Simulation summary

formula; space group; system; functional; ionization potential (IP) [eV]; expt.
Al2AsBi; P3m1; (11-20) facet, film thickness 8.6 Å; PBE+D3; 4.70; -
ZnMgO2; R-3m; (11-20) facet, film thickness 4.5 Å; GGA-PBE; 4.00; -
2H-ZnS; -; (10-10) facet, film thickness 13.1 Å; HSE06@PBE; 6.79; ZnS (phase not stated): ionisation energy = 7.5 eV (photothreshold)
GeSiO4; P21; (001) facet, film thickness 7.0 Å; GGA-PBEsol; 8.05; -